Computed values

[r²SCAN+SOC] Ag-Au-Cu-Sn compound AgAuCuSn (P2₁/m, #11), (100) facet, 10.2 Å film (remark: doubtful: it includes the strain energy of another functional's geometry): specific surface energy = 0.63 J m-2
[HSE06] Ta-W-Mo compound Ta₃W₂Mo₂ (P1̄, #2), (001) facet, 11.9 Å film (remark: doubtful: it includes the strain energy of another functional's geometry): specific surface energy = 3.60 J m-2
[PET-MAD-S 1.6 (machine-learned potential)] indium gallium aluminum nitride (InGa₃Al₂N₆) (P31m, #157), (101̄0) facet, 9.6 Å film: specific surface energy = 2.11 J m-2
[HSE06] KMnCl₃ (potassium manganese chloride) (P2₁/m, #11), (010) facet, 7.8 Å film (remark: not the ground state): specific surface energy = 0.11 J m-2
[PBEsol] TiV2C2 (R-3m), (11-20) surface, 10.3 Å film: specific surface energy = 3.57 J m-2
[PBEsol] tantalum niobium tungsten carbide (Ta₂NbWC₃) (R3m, #160), (112̄0) facet, 4.6 Å film: specific surface energy = 3.41 J m-2
[PBEsol] ordered Zr₀.₅Ti₀.₅O₂ (C2/m, #12), (001) facet, 21.7 Å film: specific surface energy = 1.30 J m-2
[PBEsol] ZnBr2 (I-42d), (110) surface, 8.2 Å film: specific surface energy = 0.23 J m-2
[PBEsol] La₂Se₃ (lanthanum(III) selenide) (R3̄c, #167), (0001) facet, 13.0 Å film: specific surface energy = 0.26 J m-2
[r²SCAN] 2H-gallium phosphide, (112̄0) facet, 3.8 Å film: specific surface energy = 0.67 J m-2 [experiment: GaP (F-43m): surface energy = 2 J/m² (single crystal, (111) face, indentation bend fracture)]
[r²SCAN] Ir-Co compound IrCo₂ (C2/m, #12), (001) facet, 11.6 Å film: specific surface energy = 2.46 J m-2
[LDA] RbFeS2 (C2/c), (001) surface, 7.2 Å film (remark: doubtful: it includes the strain energy of another functional's geometry): specific surface energy = 0.75 J m-2
[HSE06] SrLaCo (Cmcm), (001) surface, 9.8 Å film (remark: doubtful: it includes the strain energy of another functional's geometry): specific surface energy = 0.48 J m-2
[HSE06] Pd-Ag-Sn compound PdAg₄Sn (C2/m, #12), (010) facet, 6.4 Å film (remark: doubtful: it includes the strain energy of another functional's geometry): specific surface energy = 0.85 J m-2
[LDA] Ta-Nb compound TaNb₂ (Cmmm, #65), (010) facet, 20.8 Å film (remark: doubtful: it includes the strain energy of another functional's geometry): specific surface energy = 2.56 J m-2
[HSE06] titanium zinc oxide (Ti₂ZnO) (Cmcm, #63), (001) facet, 6.2 Å film (remark: doubtful: it includes the strain energy of another functional's geometry): specific surface energy = 1.41 J m-2
[PBEsol] hafnium niobium nitride (HfNb₄N₅) (I4/m, #87), (100) facet, 10.5 Å film: specific surface energy = 1.95 J m-2
[r²SCAN] Ca-In-Ga compound CaIn₂Ga₂ (I4/mmm, #139), (100) facet, 6.8 Å film: specific surface energy = 0.60 J m-2
[r²SCAN] Zr-Pt-Pd-Ga compound Zr₂PtPdGa₂ (P6̄m2, #187), (112̄0) facet, 4.5 Å film: specific surface energy = 1.73 J m-2
[r²SCAN] GeSe (germanium selenide) (Imm2, #44), (010) facet, 15.8 Å film: specific surface energy = 0.19 J m-2
[HSE06] scandium vanadium boride (ScVB₄) (P6/mmm, #191), (112̄0) facet, 9.1 Å film (remark: doubtful: it includes the strain energy of another functional's geometry): specific surface energy = 3.42 J m-2
[PBEsol+SOC] Cr-Ru compound CrRu₂ (Pnma, #62), (010) facet, 4.0 Å film: specific surface energy = 2.87 J m-2
[HISS+SOC] titanium tantalum zinc carbide (TiTaZnC) (R3m, #160), (112̄0) facet, 9.2 Å film (remark: doubtful: it includes the strain energy of another functional's geometry): specific surface energy = 2.51 J m-2
[MACE-MPA-0 (machine-learned potential)] Ta-Co-Cu-Al compound TaCoCuAl (P4mm, #99), (110) facet, 9.9 Å film: specific surface energy = 1.80 J m-2